{"compound": "SrFe2SiP", "space_group": "I4mm", "method": "vdW-DF-cx", "atomic volume [A^3/atom]": 16.0}
{"compound": "K2InF5", "space_group": "P4/mmm", "method": "DFT (LDA)", "atomic volume [A^3/atom]": 17.6}